r2SCAN predicts that Ca3Ga4O9 [Cmm2] has a minimum gallium–oxygen bond distance d$_{min}$ of 1.78 Å and a minimum calcium–oxygen bond distance d$_{min}$ of 2.25 Å.
r2SCAN+U and HSE06 predicts that inverse trirutile MoCr$_2$O$_6$ has a wavenumber of the most intense infrared band of 593 cm-1, an IR intensity of the most intense mode of 4259 km/mol, a combined IR intensity of all vibrational modes of 13249 km/mol and a maximum polar LO phonon wavenumber of 804 cm-1.
r2SCAN gives strontium magnesium aluminum nitride (SrMg$_2$Al$_2$N$_4$) [Cm, No. 8] a Sr a-axis RMS displacement at 298 K of 0.077 Å, a b-axis RMS displacement of Sr at 298 K of 0.078 Å, a 298 K rms displacement ⟨u_c²⟩^(1/2) of strontium atoms of 0.077 Å, a Mg a-axis RMS displacement at 298 K of 0.070 Å, a b-axis RMS displacement of Mg at 298 K of 0.065 Å and a 298 K rms displacement ⟨u_c²⟩^(1/2) of magnesium atoms of 0.072 Å.
r2SCAN+U gives strontium vanadium oxide (SrV$_6$O$_{11}$) [Cc, No. 9] a √⟨u²⟩ per Cartesian component for Sr at 298 K of 0.093 Å, a √⟨u²⟩ per Cartesian component for V at 298 K of 0.062 Å and a √⟨u²⟩ per Cartesian component for O at 298 K of 0.075 Å.